Calculated properties

formula; space group; case; method; remark; result
Cs2LiMnH6; P-3, no. 147; He_i[0] center, supercell size: 30 atoms; DFT (r2SCAN); -; "net magnetic moment of the simulation cell (spin only) 6 μB; largest atomic spin magnetic moment 2.081 μB"
Ag2FeSiS4; Pc; Bi substituting for Si, 1 in 4; r2SCAN+rVV10; doubtful: it includes the strain energy of another functional's geometry; substitution energy 2.24 eV